{"formula": "SrZnSn", "sg": "P6_3/mmc, No. 194", "xc": "r²SCAN", "mean atomic volume [Å^3/atom]": 28}
{"formula": "Li5Ni2O2F5", "sg": "I4/mmm, No. 139", "xc": "r2SCAN+U", "MFP above which phonons contribute half of κL at 300 K from the Boltzmann transport equation with r²SCAN+U [nm]": 15.9, "4-phonon to total scattering rate ratio τ_4ph⁻¹/τ_tot⁻¹ for heat-carrying modes (phonon BTE, r2SCAN+U, 300 K) [%]": 16.0}